When a tetragonal GeTaV(100) slab in #129 (3.6 Å film) is calculated with PBEsol+DMFT, the largest persistent d-electron local moment in the paramagnet is 0.532 μB, the largest instantaneous d-shell magnetic moment is 2.039 μB and the quasiparticle mass enhancement factor m*/m_b is 1.273.
We ran HSE06 on the Pd_{Ir} defect in skutterudite iridium triarsenide (1 in 8) and found that its computed ε(lowest unoccupied) − ε(highest occupied) is 0.000 eV.
When a tetragonal Ca₂LaY(110) slab in #99 (5.3 Å film) is calculated with MS-PBEl, the electron work function is 2.64 eV.
We ran HSE06 on the Pb_{Ga} defect (site 1 of 3) in tetragonal Ga₄Pd₃PtSr₂ in #115 (1 in 16) and found that its substitution energy E_sub is 0.65 eV.